Computed values

Within r2SCAN+rVV10, a short-circuited SrRuO3/PbTiO3/SrRuO3 (001) capacitor with a tetragonal P4mm film and RuO2-terminated electrodes (17 cation planes thick, ending in PbO, cubic perovskite SrRuO3 strained to fit the film, abrupt single-domain model, with La in place of all the outermost cations at its top interface, polarized away from the top interface, at the interface that the polarization points away from) (remark: not checked against measurements) is found to have an area-normalised count of contacts from film oxygen to electrode ruthenium of 6.6 per nm², a min. contact length (film O to electrode Ru) of 1.99 Å, an average O(film)–Ru(electrode) contact distance of 1.99 Å, an area-normalised count of contacts from film lanthanum to electrode oxygen of 26.6 per nm², a min. contact length (film La to electrode O) of 2.76 Å and an average La(film)–O(electrode) contact distance of 2.76 Å. (111)-oriented polar orthorhombic Hf0.5Zr0.5O2 (space group Pca2_1) between short-circuited (0001)-oriented ruthenium electrodes (6 cation planes thick, ordered alloy, hcp Ru strained to fit the film, abrupt single-domain model, polarization counted from cubic fluorite, with Hf in place of all the outermost cations at its top interface, polarized away from the top interface, at the interface that the polarization points toward) was studied in r2SCAN+rVV10 (remark: not checked against measurements), where its area-normalised count of contacts from film oxygen to electrode ruthenium equals 6.6 per nm², its min. contact length (film O to electrode Ru) equals 2.04 Å, its average O(film)–Ru(electrode) contact distance equals 2.09 Å, its area-normalised count of contacts from film zirconium to electrode ruthenium equals 17.7 per nm², its min. contact length (film Zr to electrode Ru) equals 2.95 Å and its average Zr(film)–Ru(electrode) contact distance equals 3.40 Å.